Calculated properties

orthorhombic Ni1 Pd1 Si2 (Pmn2_1, #31)
functional: DFT (PBE)
average volume per atom: 13.7 A^3/atom

tetragonal Al1 Ge2 Ni12 Si1 (I4/mmm, #139)
functional: DFT (PBE)
computed E_gap: 0.00 eV

monoclinic Mo1 O10 V1 W2 (Cm, #8)
functional: DFT (PBEsol)
average volume per atom: 12.8 A^3/atom

(11-20)-oriented rhombohedral Cd1 Pb1 S1 Se1 surface (R3m, #160), film thickness 8.3 Å
functional: DFT (PBEsol)
computed E_gap: 1.40 eV